We ran GGA-PBE on LaCo3Si2 in P6/mmm (remark: doubtful) and found that its density of states within about 0.2 eV of the Fermi level is 0.451 states/eV per atom. When GeGa4Te7 in P-3m1 is calculated with PET-MAD-S 1.6 (machine-learned potential) (remark: doubtful: it includes the strain energy of another functional's geometry), the formation energy is -0.2 eV per atom. We ran LDA on Ga5PSb4 in P4/mmm (at 3 GPa) and found that its theoretical band gap is 0.0 eV. We ran GGA-PBEsol on Ti3VC4 in Pm-3m and found that its lowest optical phonon at the zone centre (negative if imaginary) is 274.2 cm⁻¹. When CaMnN2 in P63/mmc (+1.5% biaxial strain in the (11-20) plane) is calculated with GGA-PBE (remark: doubtful), the density of states within about 0.2 eV of the Fermi level is 0.104 states/eV per atom and the spin polarisation near the Fermi level is 28.81 %. When Cd3ZnSe4 in P3m1 (-1.5% biaxial strain in the (0001) plane) is calculated with MACE-MPA-0 (machine-learned potential), the energy relative to the unstrained cell is 3.208 meV/atom and the mean in-plane stress, positive in tension is -1.220 GPa. When MoSnSi in P3212 (-1% biaxial strain in the (0001) plane) is calculated with r2SCAN+D3(BJ), the volume is 16 Å³ per atom. We ran GFN1-xTB (tight binding) on In5PAs4 in I-4m2 (+4.5% biaxial strain in the (001) plane, other dimensions held) and found that its energy relative to the unstrained cell is 36.76 meV/atom and its mean in-plane stress, positive in tension is 4.253 GPa.